Simulation summary

trigonal Co2AlSi2 (space group P-3m1, trigonal), Nb_Co, substituted fraction x = 1/12 by HSE06 => N(E) within ~0.4 eV of E_F 0.181 states/eV per atom